[PBEsol] Y2Si (R-3m): volume per atom = 29 Å^3/atom
[r2SCAN] NiZrF6 (Fm-3m), -1.5% biaxial strain in the (001) plane: volume per atom = 16 Å^3/atom
[MACE-MPA-0+D3(BJ) (machine-learned potential)] Ga2GeSe (I-42d), at 2 GPa: volume per atom = 23 Å^3/atom
[HSE06] Cs2Sn2Br2Cl3I (Amm2): volume per atom = 40 Å^3/atom